First-principles data

1. non-crystalline InGaZnO4 formed by cooling at 270 kelvin per picosecond, O atom (bonded to 3 In and 1 Ga; 2.74 Å from the defect) at an O vacancy holding one H (charge -1; as H on metal; the missing O was bonded to 2 In and 2 Zn; nearest metals Zn at 1.9 Å, In at 2.0 Å, In at 2.5 Å, Zn at 2.8 Å and In at 3.5 Å): LAK on r²SCAN geometries (remark: such values missed their lab check; a learned potential made the glass; metals trap two of the electrons, and in HSE06 such forms are almost never as stable as charge +1; includes a lasting rearrangement of the glass) quadrupole coupling C_Q of ¹⁷O -3.30 MHz